PET-OMat-S+D3(BJ) (machine-learned potential) gives an In substitutional on Y in double perovskite Ba2YSbO6 (1 of 4 replaced) a substitution energy of 5.55 eV. GGA-PBEsol predicts that a P substitutional on Se (site 1 of 2) in Pb8S5Se3 in P2/m (1 of 6 replaced) has a computed gap between filled and empty levels of 0.000 eV. PET-MAD-S 1.6 (machine-learned potential) gives Sc2RuPd in P4/mmm an elastic constant C44 of 49.99 GPa, a Poisson's ratio (Hill average) of 0.275, a longitudinal speed of sound in a polycrystal of 5.111 km/s, a transverse speed of sound in a polycrystal of 2.847 km/s and an elastic Debye temperature of 367.2 K. r²SCAN gives a Ge substitutional on Cu in Pt2CuAl intermetallic in P4/mmm (1 of 8 replaced) a lattice constant a of 3.963 Å, a lattice constant c of 3.533 Å, a mean distance from the doped site to its 12 nearest neighbours of 2.725 Å and a change in volume per atom of 0.893 %. HSE predicts that the (11-20) surface of NaLi4NBr2 in R-3m (5.7 Å film) has a computed smallest direct gap of 2.431 eV. GGA-PBEsol predicts that the (110) facet of MgHfPtZn intermetallic in F-43m (6.8-Å-thick slab) has a work function of 4.13 eV. r2SCAN+SOC gives ScZrRuIr intermetallic in Imm2 a volume of 17.0 Å³ per atom. OFR2 predicts that a neutral Tl-site vacancy (8-fold site) in palladium thallium selenide Pd3Tl2Se2 in R-3m (28-atom supercell) has a density of states within about 0.4 eV of the Fermi level of 0.541 states/eV per atom. GGA-PBEsol predicts that AgF2H in R-3m has a formation energy of -1.27 eV per atom. mBEEF predicts that the (0001) facet of MgGa2 intermetallic in P6_3/mmc (6.8-Å-thick slab) (remark: doubtful: the cells may differ in a second way, such as a distortion that only some of them made, so their differences needn't come from the stated change) has a density of states within about 0.2 eV of the Fermi level of 0.388 states/eV per atom. r²SCAN predicts that the neutral Ti self-interstitial in titanium selenide Ti2Se3 in P2_1/m (30-atom supercell) has a largest shift of a host atom of 0.195 Å. r²SCAN gives a neutral Sn-site vacancy in Si2GeSn in Ama2 (32-atom supercell) a mean outward shift of the defect site's first shell of neighbours of -0.534 Å and a largest shift of a host atom of 1.295 Å. r2SCAN+D3(BJ) predicts that a 2D form of zirconium titanium telluride Zr2TiTe6 in C2/m (thickness 1 layer) has a cleavage energy of 0.39 J/m². vdW-DF predicts that a neutral Si-on-C antisite (site 4 of 8) in W3Si5C8 in Cm (32-atom cell, from the pure elements) (remark: doubtful: it includes the strain energy of another functional's geometry) has a formation energy of 3.16 eV. LDA predicts that Fe substituting for Si in B20 CoSi in P213 (1 in 16) (remark: doubtful: the moment doesn't fit the electron count, so bands are partly filled on this k-mesh) has a net spin moment of the cell of 4.664 μB and a largest spin moment on one atom of 2.672 μB. HSE predicts that the (110) facet of scandium titanium nitride Sc4TiN5 in I4/mmm (4.4-Å-thick slab) has a work function of 1.68 eV. r²SCAN gives the (100) facet of RuRh3 intermetallic in I4/mmm (3.8-Å-thick slab) a mean distance to the nearest neighbour of 2.497 Å, a distance between the film's outermost nuclei of 2.719 Å and a shortest distance between two atoms of 2.465 Å. r²SCAN gives the (101) surface of MnIr2Al3 in P4/mmm (11.2 Å film) a density of states within about 0.2 eV of the Fermi level of 0.349 states/eV per atom, a spin polarisation near the Fermi level of -24.54 % and a largest spin moment on one atom of 3.850 μB. r²SCAN predicts that the (0001) surface of La2Pd6B in R-3m (15.4 Å film) has a density of states within about 0.2 eV of the Fermi level of 0.286 states/eV per atom. LDA gives the (11-20) facet of potassium barium antimonide KBaSb in P6_3/mmc (11.9-Å-thick slab) an electron affinity of 2.74 eV. GGA-PBEsol gives a Fe substitutional on Ag in silver gallium telluride AgGaTe2 in I-42d (1 of 8 replaced) a substitution energy of 1.20 eV. GGA-PBEsol predicts that Ti2V6C4AsP3 in Cm has a volume of 11.3 Å³ per atom. HISS gives the Gd2S3-type Sc2O3(100) surface (11.2-Å-thick slab) a computed band gap of 5.09 eV. When bulk Sc2O3 (cubic, Ia-3) is measured, the band gap is 6.0 eV. HSE06+D3(BJ) gives the tungsten molybdenum vanadium selenide WMoVSe6 in Cm a net magnetic moment of 0.11 μB per atom.